Calculated properties

initially bare α-quartz SiO2(0001), closed by siloxane bridges, after replacing 1.4 O per nm² by 2 F each, removal of one surface atom as SiF4(g), 1.44 nm² cell by r2SCAN+rVV10 (remark: not checked against measurements; an upper bound) -> ΔE_rem (minimum over sites found, any ligands supplied by the surface) 6.44 eV
monoclinic (P21/c) Hf0.75Zr0.25O2 with Gd on 12.5% of the cation sites and compensating vacancies on 3.12% of the O sites, stress-free, one quasi-random Hf21Zr7Gd4O62 cell by DFT-PBEsol -> mean static dielectric constant at fixed strain 18.8, lowest principal clamped static permittivity ε^S 16.2, intermediate principal low-frequency dielectric constant at constant strain, ionic plus electronic 19.2, highest principal component of the static clamped-strain permittivity 21.0
pristine (001) facet of monoclinic-phase ZrO2, ordered monolayer of the phosphonic acid C10H6F17O3P (R-PO(OH)2 → RPO3H* + H*, R = 1H,1H,2H,2H-perfluorodecyl, H* on a surface anion) by rev-vdW-DF2 (remark: this kind of calculation missed its lab check; at one density or more, protons moved, so the layer isn't quite the equation's product; at one density or more, includes a rearrangement of the surface; at one density or more, the reference surface relaxed to a lower form) -> surface coverage that minimizes the energy per molecule (out of 1.86, 2.48 and 3.73) 1.86 molecules/nm²
reaction Cu(CH3N(CH3)CH2C(CH3)O)(dmap)* → Cu(dmap)* + CH3N(CH3)CH2C(CH3)O* on Al/Cu-terminated θ-CuAl2(101), dmap: 1-dimethylamino-2-propoxide by harmonic transition-state theory on r2SCAN+rVV10//rev-vdW-DF2 (remark: the same calculation in rev-vdW-DF2 missed its lab check on barriers; a bond is so stretched that an adsorbate may be little more than its pieces) -> lg(k_fwd/s⁻¹) at 200 °C 10.0, lg(k_fwd/s⁻¹) at 300 °C 10.5, lg(k_fwd/s⁻¹) at 400 °C 10.8
pristine Pd(111), F atom (in F5W; bonded to W; F-W 1.87 Å) of the adsorbed product of the step WF6 → WF5* + F*, adsorption density 0.95 nm⁻² by r2SCAN on r2SCAN+rVV10 geometries (remark: the product may have lower forms; a charge-transfer final state, so the main line may lie higher) -> atoms-in-molecules (AIM) charge on F with the core vacancy present and its charge counted 0.04 e, number of electrons gained by the adsorbate on core-hole formation from Bader analysis, which overestimates the charge transfer 0.83
H/1H-MoS2 (one H atom, pristine free-standing monolayer) by RPBE-D3(0) on r2SCAN+rVV10 geometries (remark: r2SCAN+rVV10 missed the one such barrier measured; partly strain, at r2SCAN+rVV10's lattice constant) -> energy of the penetration transition state with respect to the isolated atom 0.25 eV, through-sheet TS energy relative to ½ H2 2.53 eV
cubic ordered Ga0.75Al0.25P in P-43m, La dopant on a Ga site (La_Ga), ordered alloy, chemical potentials referenced to the elemental phases by rev-vdW-DF2 with HSE06 band edges (remark: not converged with the cell's size; not checked against measurements) -> ΔH_f (E_F = E_VBM + E_g/2) 0.62 eV, thermodynamically stable charge state at E_F = E_VBM + E_g/2 0.00 e
an O vacancy in amorphous In-Al oxide (In:Al = 2:1), mean over sites, Fermi level at the conduction band minimum, against ½O2 by HISS (remark: a learned potential made the glass; not checked against measurements; some of its traps are shallow in r2SCAN, and may ionise in a larger cell) -> energy of formation for charge state 0 4.11 eV
AlN (aluminum nitride), Y–vacancy defect pair (Y_Al–v_N), charge 0, spin 1/2, about Cs symmetry, nucleus: Al with 3 N at 1.87 to 1.92 Å, 2.93 Å from the atom with the most spin by PBEsol on HSE06 geometries (remark: the isotropic part lacks core polarization) -> ²⁷Al isotropic hyperfine coupling constant 240 MHz, ²⁷Al dipolar hyperfine coupling b (A_∥ = a_iso + 2b) 21.4 MHz
GaN (gallium nitride), Li–Sc defect pair (Li_Ga–Sc_Ga), total magnetization (μB): 2 for q = 0, 1 for q = -1 by DD-r2SCAN (remark: the spin is unsure; from an extrapolated curve; such barriers missed their lab check, and real ones can be far lower) -> classical activation energy for electron capture at charge 0, from the CC diagram 1.52 eV, Marcus barrier for conduction-band electron capture by the 0 charge state 1.69 eV, classical barrier to hole trapping by the defect in charge state -1, from configuration-coordinate curves 0.05 eV, nonradiative hole capture barrier in the Marcus approximation, charge state -1 before capture 0.02 eV
the reaction AlCpI2* → AlI2* + (Cp)* on Al/Cu-terminated η2-CuAl(001) (axes b < c < a) by optB88-vdW//rev-vdW-DF2 (remark: this method puts whole depositions too far uphill; an adsorbate's ring lies on the surface, and has nearly left its metal) -> energy change of the surface reaction, each species adsorbed on its own 0.23 eV
Si(100)-(2×1):Br (one Br on each dimer atom) with 6.8 Br per nm² replaced by F, surface unit cell of 1.18 nm² by r2SCAN+rVV10 -> mean net atomic charge (Bader) before modification, surface Si that gains 1 added F neighbours 0.64 e, average Bader charge on surface Si atoms with 1 added F, after surface modification 0.89 e, initial mean bond distance to back-bonded Si neighbours, intact bonds, for surface Si that takes up 1 added F 2.375 Å, mean d(Si–Si) of intact back bonds, post-modification, surface Si with 1 added F 2.377 Å
Cu substituting for Si at the Σ3 (112)[1-10] symmetric tilt grain boundary in fluorite CoSi2, one solute atom per 1.04 nm² by DFT-PBEsol (remark: not checked against measurements; the fracture surfaces are metastable) -> free-surface minus interface segregation energy per solute atom (Rice-Wang, negative = embrittling), with the most stable site on either fracture surface -0.17 eV
tetragonal Hf0.5Zr0.5O2:Mg,W (P42/nmc, 6.25% Mg and 6.25% W relative to all cations), zero stress, one Hf14Zr14Mg2W2O64 special quasirandom structure (SQS) by r2SCAN+rVV10 (remark: the tetragonal cell is distorted, and is tetragonal only on average) -> effective coordination of W atoms 5.1, mean interatomic distance from W to its bonded neighbors 1.881 Å, effective coordination of O atoms 3.1, mean interatomic distance from O to its bonded neighbors 2.100 Å
Ge(001)-2x1:H, reaction Ge2H6(g) + H* → GeH3* + GeH4(g) (exchange with a surface group; the molecule's Ge atom gives one of its own H atoms to the leaving group, and takes the surface's) at a surface Sn atom next to Ge, surface cell area 2.56 nm² by ωB97M-V//r2SCAN+rVV10 with a CCSD(T) cluster correction (remark: not checked against measurements) -> adsorption energy before reaction (negative if bound) -0.46 eV
Al diffusion along the Σ13 (31-40)[0001] symmetric tilt grain boundary in hcp Ru by DFT-PBEsol (remark: the same calculation in r2SCAN missed its lab check) -> energy of Al in the substitutional position above its ground-state configuration there 0.00 eV, energy difference between the substitutional Al–vacancy pair on Ru sites and the most stable state of Al there 1.30 eV, ΔE of the Al interstitial or interstitialcy vs. the most stable Al configuration there 1.91 eV
W in Im-3m, ordered alloy with S on 1 of 16 W sites, neutral W15S cell of symmetry P4mm by DFT-r2SCAN (remark: good to about 1 Å³) -> misfit volume per S solute atom with respect to the pure host -0.5 Å3
substrate-free HfO2 film with a thickness of 6 cation layers, cut parallel to the (001) plane of the polar Pca21 crystal, P along c, 1×2 supercell, 2 × (OH⁻ on the P+ face, H⁺ on the P− face), 1 Al_Hf and 1 F_O per 52 Å² cell, dopants in the central layers by r2SCAN on r2SCAN+rVV10 geometries (remark: not checked against measurements; includes a rearrangement of a face; sensitive to the arrangement of H; its sign can depend on which middle layer the dopants took) -> doping-induced change in the vacuum level difference (positive polar surface minus negative polar surface) -1.65 eV
ordered Hf0.5Zr0.5O2 in Pc, S dopant on an O site (S_O), polar orthorhombic phase, Hf and Zr in alternate (001) planes, charge +3, spin 1/2, on the O site with 2 Hf and 1 Zr at a mean 2.11 Å, about C1 symmetry, nucleus: S with 1 O at 1.64 Å, 1 Zr at 2.46 Å and 3 Hf at 2.51 to 3.03 Å, part of the defect and with the most spin by r2SCAN on HSE06 geometries (remark: this charge is never the stable one; the isotropic part lacks core polarization) -> ³³S Fermi contact hyperfine coupling 127 MHz, anisotropic ³³S hyperfine parameter b (A∥ = a + 2b) 45.5 MHz
α-alumina in R-3c, F–Ga defect pair (F_O–Ga_Al), charge 0, spin 1/2, about C1 symmetry, nucleus: O with 3 Al at 1.81 to 1.93 Å and 1 Ga at 2.25 Å, 2.25 Å from the atom with the most spin by r2SCAN on HSE06 geometries (remark: this charge is never the stable one; in a test radical the isotropic part was over 25% off the all-electron value) -> isotropic ¹⁷O HFCC -77.2 MHz, ¹⁷O anisotropic hfi parameter (A∥ − a)/2 -9.46 MHz
reaction Ti(CH3NCH2)(N(CH3)2)* → Ti(N(CH3)2)* + CH3NCH2* on Al-terminated Al3Ti(110) precovered with 8.6 C per nm², 1.4 nm² surface supercell by harmonic transition-state theory on RPBE//rev-vdW-DF2 (remark: the surface itself rearranges; the layer rearranges into a higher form than its reference, and a lower one may exist; the layer has a lower arrangement that the search missed; the barrier may be too high, as the path starts above the reactants' lowest state; may include a further rebuilding of the surface) -> lg(k_fwd/s⁻¹) at 200 °C -2.8, lg(k_fwd/s⁻¹) at 300 °C 0.1, lg(k_fwd/s⁻¹) at 400 °C 2.1
Pca2₁ ZrO2 with 12.5% Sc on cation sites, compensated by vacancies on 3.12% of O sites, (001) film, -2% epitaxial strain, one Zr28Sc4O62 SQS supercell by DFT-PBEsol (remark: not checked against measurements; the polar phase is strongly distorted) -> unit-cell parameter a 5.114 Å, lattice constant b 4.952 Å, cell length c 5.151 Å
amorphous Ga-Zn oxide (Ga:Zn = 5:1), Ga atom (bonded to 5 O; to 4 O without the defect; 2.72 Å from the defect) at interstitial H (charge -1; as a hydroxyl; nearest metals Ga at 2.3 Å, Ga at 2.4 Å, Ga at 2.6 Å, Ga at 2.7 Å and Zn at 3.1 Å) by LAK on r2SCAN geometries (remark: such values missed their lab check; a learned potential made the glass; metals trap two of the electrons) -> gallium-71 quadrupolar coupling C_Q -14.1 MHz
[Zn(CH2N5)(OH)(H2O)3] in water, trigonal bipyramidal, singlet, ligand bound by 1 ring N; ligand, in any protonation state: 5-aminotetrazolate by B3LYP-D4/C-PCM with 12 explicit outer waters -> d_av(Zn–N_ring) 2.056 Å, average Zn–O(hydroxide) bond length 1.954 Å, Zn–water bond distance (avg.) 2.173 Å, number of hydrogen bonds accepted from the solute by outer-shell water molecules 7, number of hydrogen bonds accepted from outer-sphere water molecules 6